bixbyite indium sesquioxide, Mo_In–F_i pair, charge +1, spin 1/2, on the In site with 6 O at a mean 2.19 Å, about C1 symmetry, nucleus: In with 6 O at 2.17 to 2.31 Å, 3.75 Å from the atom with the most spin by r2SCAN on HSE06 geometries (remark: the isotropic part lacks core polarization) => isotropic hyperfine coupling constant a_iso for ¹¹⁵In 79.0 MHz, axial hyperfine parameter b for indium-115 (with A∥ = a + 2b) 3.20 MHz